DFT results

Formula  Symmetry  Theory  Result
orthorhombic LiB2C5N  Imm2  r2SCAN meta-GGA  cell volume per atom 9.4 Å^3/atom
triclinic YAgTa2Te6  P-1  r²SCAN+rVV10  enthalpy of formation -0.63 eV per atom